Computed values

| Formula | Symmetry | Case | Functional | Mo-Mo distance (in the most stable configuration found) [Å] |
|---|---|---|---|---|
| Cu | Fm-3m | Mo-Mo pair (Mo on Cu's site), 108-site supercell | r2SCAN | 2.37 |